First-principles data

According to r²SCAN, ScZnIn2 (P4/mmm, tetragonal) has a density of states within about 0.2 eV of the Fermi energy of 0.312 states/eV per atom, a Fermi-surface average of v_F of 8.230 10⁵ m/s, a ħω_p (directional average) of 5.402 eV, an in-plane Drude plasma frequency of 5.401 eV, a bare c-axis plasma frequency ω_p,c of 5.404 eV and a direction-averaged resistivity scaling figure of merit (ρ_0λ) of 15.30 10⁻¹⁶ Ω m².